| crystal | functional | work of separation [J/m2] | shortest nearest-neighbour distance across the interface [angstrom] | interfacial dipole energy [eV] |
|---|---|---|---|---|
| orthorhombic InBr (010) with a hexagonal WS$_2$ (0001) overlayer | r2SCAN+rVV10 | 0.303 | 3.31 | 0.154 |